1. NaAgSe [P4/nmm], neutral Ag-on-Na antisite defect, 24-atom cell, μi = μi(pure element): LDA (remark: doubtful: it includes the strain energy of another functional's geometry) formation energy 1.90 eV
2. orthorhombic iron(II) disulfide, (010) slab, film thickness 13.5 Å: PBE (remark: doubtful) CBM depth below vacuum 4.71 eV
3. Si₃C [R3̄m], substitutional S on the C site, site fraction 1/8: GFN1-xTB (tight binding) D(E) averaged from about 0.4 eV below to about 0.4 eV above EF 0.108 states/eV per atom
4. CoCu [R3̄m], substitutional Al on the Co site, x_Al = 25%: SCAN D(E) averaged from about 0.4 eV below to about 0.4 eV above EF 0.387 states/eV per atom, spin polarization ratio near the Fermi energy -26.55 %, total magnetic moment per cell 4.057 μ_B, highest spin moment of any atom 1.498 μ_B
5. TaMnGe4 [C2/m], (100) surface, 16.5 Å film: PBEsol net magnetic moment μ 0.26 μ_B/atom
6. MgPbZr₂S₆ [Pm], neutral Pb self-interstitial, simulation box of 30 atoms: PBEsol calculated largest energy gap near the Fermi level 0.781 eV, calculated E_LUMO − E_HOMO 0.399 eV
7. TiSnS4 [P2/m], sheet, 4 layers: PBE WF 6.27 eV
8. CsP₄F₁₃ [I4̄], neutral F vacancy defect (site 3 of 4), 36-atom cell, μi = μi(pure element): PBE formation energy 4.54 eV
9. skippenite (Bi₂Se₂Te), two-dimensional (2D) nanosheet, layer count 3: HSE06@PBE CBM depth below vacuum 4.61 eV
10. ReSTe [F-43m], (001) surface, 10.0 Å film: r²SCAN surface energy 0.58 J/m²
11. zinc-blende gallium bismuthide, (110) slab, film thickness 6.7 Å: PBEsol average nearest-neighbor distance 2.738 Å, slab thickness between the outermost nuclei 5.007 Å, shortest interatomic distance 2.734 Å
12. SrLiFeO₃ [P2/m], substitutional F on the O site (site 4 of 4), x_F = 16.7%: PBEsol D(E) averaged from about 0.4 eV below to about 0.4 eV above EF 0.355 states/eV per atom, total magnetic moment per cell 5 μ_B, highest spin moment of any atom 2.249 μ_B